Calculated properties

Crystal, Symmetry, System, Functional, Surface energy γ [J/m^2]
C49 HfGe2(010), -, -, r²SCAN, 1.31
Ca2LaMoO5N, P21, (001) surface, r²SCAN, 0.84